- (111) face of silicon with every top atom singly terminated by hydrogen and a subsequent HF loading of 1.7 nm⁻², recoil ejection of Si(SiH)F2 from the surface, kick along the outward normal to the group Si(SiH)F2 as a whole, which has 3 Si-Si bonds to the surface and whose Si lies 2.98 Å below the highest atom, 1.15 nm² cell at 0 K: RPBE on r2SCAN geometries (remark: the same calculation in r2SCAN missed its lab check on differences between elements' cohesive energies) frozen-fragment dissociation energy for loss of neutral Si(SiH)F2 6.10 eV